MoCu4Al3 (P4/mmm); SevenNet-0 (machine-learned potential); min. optical phonon freq. at Γ (imag. as negative) 100.5 cm^-1
Ca1 Cu1 Si3 (I4mm); HSE06; min. optical phonon freq. at Γ (imag. as negative) 126.6 cm^-1